Calculated properties

Task: estimate the DD-r2SCAN result for gold incorporated on the zirconium sublattice in monoclinic zirconium oxide (total magnetic moment 0 μB for q = +1 and 1 μB for q = 0) (remark: one charge is never the lowest (negative U); the carrier changes its orbital on the way; one vibration describes it poorly; the host also self-traps holes; such barriers missed their lab check, and real ones can be far lower).
Answer: classical hole-capture energy barrier from the crossing of the configuration-coordinate curves, initial charge 0 0.30 eV

Q: What does HSE give for a defect pair of germanium incorporated on the silicon sublattice and an oxygen vacancy in alpha-quartz silicon dioxide (P3_221) (total magnetic moment 0 μB for q = 0 and 1 μB for q = -1) (remark: the same atoms are lower as another defect; from an extrapolated curve; such barriers missed their lab check, and real ones can be far lower)?
A: The classical barrier to electron trapping by the defect in charge state 0, from configuration-coordinate curves is 0.18 eV and the nonradiative electron capture barrier in the Marcus approximation, charge state 0 before capture is 0.16 eV.

Q: What does r²SCAN give for selenium incorporated on the oxygen sublattice in bixbyite indium sesquioxide (Ia-3) (total magnetic moment 1 μB for q = +3 and 0 μB for q = +2, metastable configuration at q = +3) (remark: it has rearranged away from the named sites; one charge is never the lowest (negative U); one charge would lose its carrier to a band; the host also self-traps holes; such barriers missed their lab check, and real ones can be far lower)?
A: The classical hole-capture energy barrier from the crossing of the configuration-coordinate curves, initial charge +2 is 0.50 eV.

Task: estimate the DD-r2SCAN result for cobalt incorporated on the titanium sublattice in anatase titania (I4_1/amd) (total magnetic moment 3 μB for q = +2 and 2 μB for q = +1, metastable configuration at q = +2) (remark: the same atoms are lower as another defect; from an extrapolated curve; such barriers missed their lab check, and real ones can be far lower).
Answer: classical barrier to electron trapping by the defect in charge state +2, from configuration-coordinate curves 1.36 eV and nonradiative electron capture barrier in the Marcus approximation, charge state +2 before capture 1.14 eV

Q: What does HISS give for beryllium incorporated on the gallium sublattice in β-gallia (C2/m) (gallium site having 4 oxygen neighbours, mean distance 1.84 Å, excess of spin-up over spin-down worth 2 μB at charge +1 and 1 μB at charge 0) (remark: the same atoms are lower as another defect; from an extrapolated curve; such barriers missed their lab check, and real ones can be far lower)?
A: The classical barrier to electron trapping by the defect in charge state +1, from configuration-coordinate curves is 1.24 eV.

Task: estimate the DD-r2SCAN result for phosphorus incorporated on the oxygen sublattice in wurtzite zinc(II) oxide (P6_3mc) (total magnetic moment 1 μB for q = +6 and 0 μB for q = +5) (remark: it has rearranged away from the named sites; the same atoms are lower as another defect; an unsure charge correction; from an extrapolated curve; such barriers missed their lab check, and real ones can be far lower).
Answer: classical barrier to electron trapping by the defect in charge state +6, from configuration-coordinate curves 2.16 eV

Q: What does r²SCAN give for Al on Si's site next to a vacancy of C in 4H-SiC (P63mc) (on the hexagonal site of C and the quasi-cubic site of Si, net spin 1 μB at charge 0 and 0 μB at charge -1) (remark: the spin is unsure; such barriers missed their lab check, and real ones can be far lower)?
A: The classical barrier to electron trapping by the defect in charge state 0, from configuration-coordinate curves is 0.01 eV, the nonradiative electron capture barrier in the Marcus approximation, charge state 0 before capture is 0.00 eV and the Marcus barrier for hole capture in charge state -1 is 1.29 eV.

Q: What does DD-r2SCAN give for a defect pair of zinc incorporated on the gallium sublattice and a gallium vacancy in hexagonal gallium(III) nitride (total magnetic moment 2 μB for q = 0 and 3 μB for q = -1, metastable configuration at q = 0) (remark: the same atoms are lower as another defect; may be a broken-symmetry spin state; the spin is unsure; the carrier's state changes on the way, so the curve is extrapolated; the carrier changes its orbital on the way; from an extrapolated curve; such barriers missed their lab check, and real ones can be far lower)?
A: The classical barrier to electron trapping by the defect in charge state 0, from configuration-coordinate curves is 1.93 eV.

Q: What does r²SCAN give for platinum incorporated on the aluminum sublattice in w-aluminium nitride (total magnetic moment 2 μB for q = -1 and 1 μB for q = -2) (remark: from an extrapolated curve; such barriers missed their lab check, and real ones can be far lower)?
A: The classical barrier to electron trapping by the defect in charge state -1, from configuration-coordinate curves is 0.92 eV and the classical hole-capture energy barrier from the crossing of the configuration-coordinate curves, initial charge -2 is 2.21 eV.

Q: What does HSE give for a defect pair of a substitutional bismuth dopant and a silicon interstitial in diamond cubic elemental silicon (Fd-3m) (total magnetic moment 1 μB for q = +2 and 0 μB for q = +1, metastable configuration at q = +1) (remark: one charge is never the lowest (negative U); it has rearranged away from the named sites; the pair isn't bound at some charges; from an extrapolated curve; such barriers missed their lab check, and real ones can be far lower)?
A: The classical hole-capture energy barrier from the crossing of the configuration-coordinate curves, initial charge +1 is 0.02 eV.

Q: What does HISS give for Sb on In's site in zinc-blende InP (F-43m) (net spin 0 μB at charge +2 and 1 μB at charge +1) (remark: from an extrapolated curve; such barriers missed their lab check, and real ones can be far lower)?
A: The classical barrier to electron trapping by the defect in charge state +2, from configuration-coordinate curves is 0.10 eV.

Task: estimate the r²SCAN result for iron incorporated on the hafnium sublattice in zircon-type hafnium orthosilicate (total magnetic moment 7 μB for q = +1 and 6 μB for q = 0, metastable configuration at q = 0) (remark: the carrier changes its orbital on the way; one charge would lose its carrier to a band; depends on the cell's size; from an extrapolated curve; such barriers missed their lab check, and real ones can be far lower).
Answer: classical hole-capture energy barrier from the crossing of the configuration-coordinate curves, initial charge 0 0.18 eV and Marcus barrier for hole capture in charge state 0 0.18 eV

Task: estimate the DD-r2SCAN result for a defect pair of carbon incorporated on the oxygen sublattice and a hydrogen interstitial in corundum (aluminium oxide) (total magnetic moment 0 μB for q = +3 and 1 μB for q = +2, metastable configuration at q = +2) (remark: it has rearranged away from the named sites; one charge is never the lowest (negative U); the carrier changes its orbital on the way; one vibration describes it poorly; from an extrapolated curve; such barriers missed their lab check, and real ones can be far lower).
Answer: classical barrier to electron trapping by the defect in charge state +3, from configuration-coordinate curves 0.34 eV

Q: What does HISS give for a defect pair of silicon incorporated on the hafnium sublattice and an oxygen vacancy in monoclinic hafnium dioxide (oxygen site having 3 hafnium neighbours, mean distance 2.08 Å, excess of spin-up over spin-down worth 1 μB at charge -1 and 0 μB at charge -2) (remark: such barriers missed their lab check, and real ones can be far lower)?
A: The classical barrier to electron trapping by the defect in charge state -1, from configuration-coordinate curves is 0.02 eV and the nonradiative electron capture barrier in the Marcus approximation, charge state -1 before capture is 0.02 eV.

Q: What does HISS give for B on Ge's site next to N on Ge's site in diamond-cubic Ge (Fd-3m) (net spin 2 μB at charge -2 and 1 μB at charge -3) (remark: one charge is never the lowest (negative U); the spin is unsure; it has rearranged away from the named sites; the pair isn't bound at some charges; such barriers missed their lab check, and real ones can be far lower)?
A: The classical barrier to electron trapping by the defect in charge state -2, from configuration-coordinate curves is 0.03 eV, the nonradiative electron capture barrier in the Marcus approximation, charge state -2 before capture is 0.00 eV and the Marcus barrier for hole capture in charge state -3 is 0.64 eV.

Q: What does r²SCAN give for sulfur incorporated on the oxygen sublattice in ordered Hf0.5Zr0.5O2 (Pc) (O site, CN = 2 Hf + 1 Zr, ⟨d⟩ = 2.11 Å, M = 0 μB (q = +2) and 1 μB (q = +1), metastable geometry for q = +1) (remark: one charge is never the lowest (negative U); the carrier changes its orbital on the way; one vibration describes it poorly; the host also self-traps holes; such barriers missed their lab check, and real ones can be far lower)?
A: The classical hole-capture energy barrier from the crossing of the configuration-coordinate curves, initial charge +1 is 0.14 eV and the Marcus barrier for hole capture in charge state +1 is 0.09 eV.